Computed values

Crystal; Space group; Theory; Result
BaSr₈As₆; R3̄, No. 148; r²SCAN + spin-orbit coupling; "spin-orbit-induced spin splitting in the valence band 0.00 meV; valence-band spin-splitting strength αv 0.00 eV Å; SOC-induced conduction-band spin splitting 0.00 meV; conduction band spin splitting parameter αc 0.00 eV Å"
AsTeCl; P3m1, No. 156; r²SCAN + spin-orbit coupling; "spin-orbit-induced spin splitting in the valence band 190 meV; SOC-induced conduction-band spin splitting 10 meV; conduction band spin splitting parameter αc 0.40 eV Å"
Sr2LaGa11O20; Cm; r²SCAN + spin-orbit coupling; "spin-orbit-induced spin splitting in the valence band 0.00 meV; SOC-induced conduction-band spin splitting 0.00 meV"
AgBiSnS₄; Imma, No. 74; r²SCAN + spin-orbit coupling; "spin-orbit-induced spin splitting in the valence band 0.00 meV; valence-band spin-splitting strength αv 0.00 eV Å; SOC-induced conduction-band spin splitting 0.00 meV; conduction band spin splitting parameter αc 0.00 eV Å"
RbCa₂ReN₄; Pmn2₁, No. 31; r²SCAN + spin-orbit coupling; "spin-orbit-induced spin splitting in the valence band 0.00 meV; SOC-induced conduction-band spin splitting 5 meV"
ordered CaTe₀.₅Se₀.₅; R3̄m, No. 166; r²SCAN + spin-orbit coupling; "spin-orbit-induced spin splitting in the valence band 0.00 meV; valence-band spin-splitting strength αv 0.00 eV Å; SOC-induced conduction-band spin splitting 0.00 meV; conduction band spin splitting parameter αc 0.00 eV Å"
Rb₂NaGaSb₂; Ibam, No. 72; r²SCAN + spin-orbit coupling; "spin-orbit-induced spin splitting in the valence band 0.00 meV; valence-band spin-splitting strength αv 0.00 eV Å; SOC-induced conduction-band spin splitting 0.00 meV; conduction band spin splitting parameter αc 0.00 eV Å"
SrAl₂Ge₂O₈; C2/c, No. 15; r²SCAN + spin-orbit coupling; "spin-orbit-induced spin splitting in the valence band 0.00 meV; valence-band spin-splitting strength αv 0.00 eV Å; SOC-induced conduction-band spin splitting 0.00 meV; conduction band spin splitting parameter αc 0.00 eV Å"
BaSrZnO₃; Cmcm, No. 63; r²SCAN + spin-orbit coupling; "spin-orbit-induced spin splitting in the valence band 0.00 meV; valence-band spin-splitting strength αv 0.00 eV Å; SOC-induced conduction-band spin splitting 0.00 meV; conduction band spin splitting parameter αc 0.00 eV Å"
pyrite-type RuS₂; Pa3̄, No. 205; r²SCAN + spin-orbit coupling; "spin-orbit-induced spin splitting in the valence band 0.00 meV; valence-band spin-splitting strength αv 0.00 eV Å; SOC-induced conduction-band spin splitting 0.00 meV; conduction band spin splitting parameter αc 0.00 eV Å"
KBeScS₃; Cmcm, No. 63; r²SCAN + spin-orbit coupling; "spin-orbit-induced spin splitting in the valence band 0.00 meV; valence-band spin-splitting strength αv 0.00 eV Å; SOC-induced conduction-band spin splitting 0.00 meV; conduction band spin splitting parameter αc 0.00 eV Å"
Li₃CuZr₂S₆; C2/m, No. 12; r²SCAN + spin-orbit coupling; "spin-orbit-induced spin splitting in the valence band 0.00 meV; valence-band spin-splitting strength αv 0.00 eV Å; SOC-induced conduction-band spin splitting 0.00 meV; conduction band spin splitting parameter αc 0.00 eV Å"
LaAgI₄; C2/m, No. 12; r²SCAN + spin-orbit coupling; "spin-orbit-induced spin splitting in the valence band 0.00 meV; valence-band spin-splitting strength αv 0.00 eV Å; SOC-induced conduction-band spin splitting 0.00 meV; conduction band spin splitting parameter αc 0.00 eV Å"
Cs2KCa2Br7; I4/mmm; r²SCAN + spin-orbit coupling; "spin-orbit-induced spin splitting in the valence band 0.00 meV; valence-band spin-splitting strength αv 0.00 eV Å; SOC-induced conduction-band spin splitting 0.00 meV; conduction band spin splitting parameter αc 0.00 eV Å"
KCuTiBr₆; C2, No. 5; r²SCAN + spin-orbit coupling; "spin-orbit-induced spin splitting in the valence band 11 meV; SOC-induced conduction-band spin splitting 4 meV"
ordered Mg₀.₂₅Cd₀.₇₅O; Cmmm, No. 65; r²SCAN + spin-orbit coupling; "spin-orbit-induced spin splitting in the valence band 0.00 meV; valence-band spin-splitting strength αv 0.00 eV Å; SOC-induced conduction-band spin splitting 0.00 meV; conduction band spin splitting parameter αc 0.00 eV Å"
Tl₂CaThTe₄; P2/m, No. 10; r²SCAN + spin-orbit coupling; "spin-orbit-induced spin splitting in the valence band 0.00 meV; valence-band spin-splitting strength αv 0.00 eV Å; SOC-induced conduction-band spin splitting 0.00 meV; conduction band spin splitting parameter αc 0.00 eV Å"
AlSeCl; C2/m, No. 12; r²SCAN + spin-orbit coupling; "spin-orbit-induced spin splitting in the valence band 0.00 meV; valence-band spin-splitting strength αv 0.00 eV Å; SOC-induced conduction-band spin splitting 0.00 meV; conduction band spin splitting parameter αc 0.00 eV Å"
Bi14O20(SeO4); P1; r²SCAN + spin-orbit coupling; "spin-orbit-induced spin splitting in the valence band 49 meV; SOC-induced conduction-band spin splitting 3 meV; conduction band spin splitting parameter αc 0.12 eV Å"
La₂AuInTe₅; Cmc2₁, No. 36; r²SCAN + spin-orbit coupling; "spin-orbit-induced spin splitting in the valence band 0.00 meV; valence-band spin-splitting strength αv 0.17 eV Å; SOC-induced conduction-band spin splitting 30 meV; conduction band spin splitting parameter αc 0.79 eV Å"
SrTa₂V₂O₁₁; Cm, No. 8; r²SCAN + spin-orbit coupling; "spin-orbit-induced spin splitting in the valence band 0.00 meV; SOC-induced conduction-band spin splitting 3 meV; conduction band spin splitting parameter αc 0.11 eV Å"
NaCdIn₂(PO₄)₃; C2/c, No. 15; r²SCAN + spin-orbit coupling; "spin-orbit-induced spin splitting in the valence band 0.00 meV; valence-band spin-splitting strength αv 0.00 eV Å; SOC-induced conduction-band spin splitting 0.00 meV; conduction band spin splitting parameter αc 0.00 eV Å"
Sr2InO3Br; P4/nmm; r²SCAN + spin-orbit coupling; "spin-orbit-induced spin splitting in the valence band 0.00 meV; valence-band spin-splitting strength αv 0.00 eV Å; SOC-induced conduction-band spin splitting 0.00 meV; conduction band spin splitting parameter αc 0.00 eV Å"
Ba₂SrTeO₆; C2/m, No. 12; r²SCAN + spin-orbit coupling; "spin-orbit-induced spin splitting in the valence band 0.00 meV; valence-band spin-splitting strength αv 0.00 eV Å; SOC-induced conduction-band spin splitting 0.00 meV; conduction band spin splitting parameter αc 0.00 eV Å"